First-principles data

Compound, Symmetry, Case, Functional, Result
copper tungsten oxide (Cu2WO4), I41/a, -, DFT-r2SCAN, density 4.29 g/cm³; energy above competing phases 179 meV/atom; cohesive energy 5.24 eV/atom
CaRh2O4, Fd-3m, (100) surface, DFT-r2SCAN, ionization potential 4.1 eV
BiTiSbO6, P312, -, r²SCAN+rVV10, volume 13 Å³ per atom
lead scandium sulfide (PbScS3), R-3, -, DFT-r2SCAN, density 4.40 g/cm³; energy above competing phases 154 meV/atom; cohesive energy 4.36 eV/atom